DFT results

Within SCAN, TiNbP2 (R3m, #160) is found to have an average DOS within approximately ±0.2 eV of the Fermi level of 0.614 states/eV per atom and a mean Fermi velocity ⟨vF⟩ of 3.689 10⁵ m/s. MgIn3 (Pm-3m, #221) was studied in vdW-DF3-opt2, where its average DOS within approximately ±0.2 eV of the Fermi level equals 0.400 states/eV per atom and its mean Fermi velocity ⟨vF⟩ equals 12.44 10⁵ m/s. Within optB88-vdW, PtCd5 (P-62m, #189) (constrained to the PtAg5 lattice) is found to have an average DOS within approximately ±0.2 eV of the Fermi level of 0.259 states/eV per atom. Within GGA-PBEsol, Ba2Cu3S5 (Cmmm, #65) is found to have an average DOS within approximately ±0.2 eV of the Fermi level of 0.331 states/eV per atom, a Voigt–Reuss–Hill shear modulus of 16.68 GPa, a VRH-averaged elastic modulus E of 45.36 GPa, a Hill-averaged Poisson ratio of 0.360, a longitudinal wave velocity of the polycrystalline aggregate of 4.110 km/s and a transverse wave speed cT in a polycrystalline solid of 1.923 km/s. Within mTASK, PbCoCu2O4 (P4/mmm) is found to have an average DOS within approximately ±0.2 eV of the Fermi level of 0.246 states/eV per atom, a spin polarization P close to the Fermi level of 43.38 % and a maximum site-projected spin moment of 2.240 μB. Mg5Pd (P-62m, #189) was studied in optB88-vdW, where its average DOS within approximately ±0.2 eV of the Fermi level equals 0.363 states/eV per atom. Sc3CPb (Pm-3m, #221) was studied in WC, where its average DOS within approximately ±0.2 eV of the Fermi level equals 0.505 states/eV per atom. Within rVV10, SbO2At (Cmcm, #63) ((001) biaxial strain, ε∥ = +2%, ε⊥ = 0) (remark: doubtful) is found to have an average DOS within approximately ±0.2 eV of the Fermi level of 0.578 states/eV per atom.